{"formula": "PdAl2", "sg": "Fm-3m", "case": "(110) surface", "xc": "r2SCAN", "work function [eV]": 4.6}
{"formula": "GaVO3", "sg": "P63/mmc", "xc": "r2SCAN+U", "calculated E_gap [eV]": 1.3}
{"formula": "Ni2V4O9", "sg": "Cc", "case": "transition: Curie", "xc": "HSE06 fit to orders", "MFA Curie temperature from a fit to magnetic orderings calculated with HSE06 [K]": 162, "HSE06 Weiss constant from a fit to ordered spin states [K]": -149}
{"formula": "Ra2NF", "sg": "R-3m", "xc": "HSE06", "calculated E_gap [eV]": 1.6}
{"formula": "C-type Pm2O3", "xc": "HSE06", "remark": "4f levels left out", "calculated E_gap [eV]": 5.2}
{"formula": "Pb3Zr2TiO9", "sg": "P3m1", "xc": "r2SCAN", "calculated E_g^dir [eV]": 3.30}
{"formula": "Mn2InGe", "sg": "I4mm", "xc": "r2SCAN", "formation energy [eV per atom]": 0.0}
{"formula": "Fe3Co5", "sg": "Cmmm", "case": "(112) face", "xc": "r2SCAN", "surface formation energy [J m⁻²]": 2.8}
{"formula": "C3N3F3", "sg": "C2/c", "xc": "r2SCAN+D4", "shear modulus μ [GPa]": 4, "E [GPa]": 10}
{"formula": "Fe5B", "sg": "P-6m2", "xc": "PBEsol+DMFT at 600 K with a fixed double counting", "magnetic-ion share of the DMFT DOS at the gap edge where that share is smaller (0 if gapless or if a wide band sets the gap) [%]": 0.00, "DMFT lasting moment m averaged over the Fe sites [μB]": 1.26}
{"formula": "CsErSe2", "sg": "R-3m", "xc": "r2SCAN+rVV10", "volume per atom [Å3/atom]": 31}
{"formula": "Pt2Te", "sg": "P63/mmc", "xc": "the RPA on formation and cohesion (on r2SCAN's orbitals)", "cohesive energy E_coh from ACFDT-RPA [eV per atom]": 4.61, "compound formation energy from RPA total energies [eV per atom]": -0.153}
{"formula": "RbNa(OH)2", "sg": "I4/mcm", "xc": "r2SCAN+rVV10", "shear modulus μ [GPa]": 17, "E [GPa]": 44}
{"formula": "CaSeO4", "sg": "Pnma", "measured": "CaSeO4 (phase not stated): formation enthalpy -265.25 kcal/mol (298 K)", "xc": "the RPA on formation and cohesion (on r2SCAN's orbitals)", "cohesive energy E_coh from ACFDT-RPA [eV per atom]": 4.15, "compound formation energy from RPA total energies [eV per atom]": -1.86}
{"formula": "Sr3Ni3Ga4", "sg": "R3m", "xc": "r2SCAN", "bulk modulus K [GPa]": 65}
{"formula": "CeNiBC", "sg": "P4/nmm", "xc": "r2SCAN", "mass density [g/cm³]": 7.31, "energy relative to the most stable decomposition products [meV per atom]": -6, "cohesive energy (E_coh) [eV per atom]": 6.11, "electronic density of states at the Fermi level N(E_F) [per eV per atom]": 0.95}
{"formula": "La4In", "sg": "I4/m", "case": "(121) face", "xc": "r2SCAN", "work function [eV]": 3.2}
{"formula": "Cs2ZrF6", "sg": "P-3m1", "xc": "r2SCAN", "net spin moment [μB/atom]": 0.0}
{"formula": "KY2CuS4", "sg": "Cmcm", "xc": "r2SCAN", "bulk modulus K [GPa]": 58}
{"formula": "BaSrMgAs2", "sg": "Cmc21", "case": "(010) surface", "xc": "r2SCAN+rVV10", "surface formation energy [J m⁻²]": 0.8}
{"formula": "Ti3NbC4", "sg": "Pm-3m", "xc": "r2SCAN", "volume per atom [Å3/atom]": 10}
{"formula": "CuPdS2", "sg": "Pmna", "case": "(111) surface", "xc": "r2SCAN", "surface formation energy [J m⁻²]": 0.7}
{"formula": "CuC3N4H5S", "sg": "P21/c", "xc": "HSE06", "calculated E_g^dir [eV]": 3.79}
{"formula": "RaPd3P2", "sg": "C2/m", "case": "(40-1) surface", "xc": "r2SCAN", "surface formation energy [J m⁻²]": 0.7}